First-principles data

Q: What does PBEsol give for Sn-site Pb in cubic Li₂AgSn (space group Fm3̄m) (1 out of 8) (remark: doubtful: it includes the strain energy of another functional's geometry)?
A: The substitution energy E_sub is 0.28 eV.

Q: What does PET-OMAD-S (machine-learned potential) give for Nb-site Bi in trigonal WNbSe₂Te₂ (space group P3m1) (1 out of 4) (remark: doubtful: it includes the strain energy of another functional's geometry)?
A: The substitution energy E_sub is 3.39 eV.